Calculated properties

Within diffusion Monte Carlo on cohesion (with LDA's fixed nodes, against r2SCAN), Si2B11P (Cm, no. 8) is found to have a correction by diffusion Monte Carlo to the cohesive energy of -0.14 eV per atom.
Within r²SCAN, TiIr2O6 (Pnnm, no. 58) is found to have a density of 9.18 g/cm³, an energy above competing phases of 45 meV/atom, a cohesive energy of 5.69 eV/atom and a states at Fermi level of 0.30 per eV per atom.
Within r²SCAN, a (10-11) slab of PrGaAl (P-6m2, no. 187) is found to have a surface energy of 1.1 J/m².
ZrAg4As3 (R-3m) was studied in r2SCAN+rVV10, where its theoretical band gap equals 0.0 eV.
Within r²SCAN, Cu3ZrO5 (P-1, no. 2) is found to have a theoretical band gap of 0.6 eV.
Ca2SCl2 (R-3m, no. 166) was studied in r2SCAN+rVV10, where its volume equals 26 Å³ per atom.
Cr3Si-type Ta3Si was studied in the learned potential PET-MAD, at its own relaxed structure and not DFT's, where its volume in a learned potential, at its own relaxed structure equals 16.58 Å³ per atom, its formation energy in a learned potential, at its own relaxed structures equals -0.329 eV per atom and its energy above rivals in a learned potential, at its own relaxed structures equals 141 meV per atom. When Ta3Si (P42/n) is measured, the formation enthalpy is -154 kJ/mol (298 K).
Within r²SCAN, a (110) slab of PaRu3B (Pm-3m, no. 221) is found to have a work function of 3.9 eV.
Mn2Fe2OsF15 (R-3c, no. 167) was studied in r2SCAN+U, where its net moment equals 0.0 μB per atom.
Within r²SCAN, Cu2TaAl (P21) is found to have a net moment of 0.0 μB per atom.
BeAl2Sn2N4 (P3m1, no. 156) was studied in r2SCAN+rVV10, where its density equals 4.99 g/cm³, its energy above competing phases equals 346 meV/atom and its cohesive energy equals 4.81 eV/atom.
Cr4CH2 (Pbam) (no spin) was studied in r²SCAN, where its energy of formation equals 0.1 eV per atom.
Within r²SCAN, PdAl2O4 (P21/c, no. 14) is found to have a volume of 10 Å³ per atom.
Within r2SCAN+rVV10, Pt2GaSe5F (Pm, no. 6) is found to have a volume of 22 Å³ per atom.
Within r²SCAN, BaGe2O4 (Cmmm, no. 65) is found to have a theoretical band gap of 0.0 eV.
Within r2SCAN+U, CuMnSc2O5 (P-6m2) is found to have a gain of a spin spiral over the lowest collinear order of 9.2 meV per magnetic atom, a twist of the spin spiral of 742 ° per nm, a period of the spin spiral of 5 Å and an angle from collinear of the spiral's nearest spins that turn of 60 °.
Within r2SCAN+U, Al2VBO6 (Pnma, no. 62) is found to have a bulk modulus of 222 GPa.
Within r2SCAN+rVV10, zinc-blende LiI (F-43m, no. 216) is found to have a shear modulus of 5 GPa and a Young's modulus of 15 GPa. As measured, LiI (NaCl structure, Fm-3m) has a Young's modulus of 27.45 GPa (polycrystal, 298 K, Voigt-Reuss-Hill average of single-crystal constants, from single-crystal elastic constants). As measured, LiI (rock salt, Fm-3m) has a shear modulus of 10.89 GPa (single crystal, 295 K, Hill average of single-crystal constants, ultrasonic pulse).
MgCoTe3 (R-3, no. 148) was studied in r2SCAN+rVV10, where its net moment equals 0.0 μB per atom.
Within HSE06 without dispersion (on r2SCAN+rVV10's structures), Bi2Sb2TeSe5 (P21/m, no. 11) (scheme: MBD-FI, parts: layers) is found to have an exfoliation energy in HSE06 without a dispersion term of -1.8 meV/Å².
Within r²SCAN, Ti2NbAl2 (P21/m, no. 11) is found to have a density of 4.89 g/cm³, an energy above competing phases of 21 meV/atom, a cohesive energy of 4.98 eV/atom and a states at Fermi level of 0.47 per eV per atom.
Li6TiSi (Pmmn, no. 59) was studied in r²SCAN, where its density equals 1.26 g/cm³, its energy above competing phases equals 40 meV/atom, its cohesive energy equals 2.53 eV/atom and its states at Fermi level equals 0.41 per eV per atom.
Within r²SCAN, WSiC2 (P63/mmc, no. 194) is found to have a net moment of 0.0 μB per atom.
BaLa3Y2ScHfO12 (P1) was studied in r²SCAN, where its energy of formation equals -3.7 eV per atom.